Calculated properties

amorphous Ga-Zn oxide (Ga:Zn = 1:5), Zn atom (bonded to 4 O; 2.98 Å from the defect) at interstitial H (charge -1; as a hydroxyl; nearest metals Zn at 2.4 Å, Zn at 2.5 Å, Zn at 2.6 Å, Zn at 2.6 Å and Zn at 2.8 Å); DFT (r2SCAN) (remark: such values missed their lab check; a learned potential made the glass; it may ionize in a larger cell; metals trap two of the electrons, and in HSE06 such forms are almost never as stable as charge +1; includes a lasting rearrangement of the glass); ⁶⁷Zn NQCC (C_Q): 20.2 MHz; η_Q: 0.13